DFT results

## atomistic model 4 of SiO<sub>2</sub> on the (001) surface of silicon, Si atom (bonded to 1 H at 1.46 Å and 3 O at 1.63 to 1.66 Å; 3.8 Å into the amorphous SiO2 from the interface) in a stack
HSE06 ΔSCF results
remark: atoms' shifts narrowly missed their lab check; one small model of the interface; the frozen core made Si's shifts 12% too large in test molecules; includes this model's interface dipole
Si 2p binding energy shift relative to the average inside the Si layer: 3.30 eV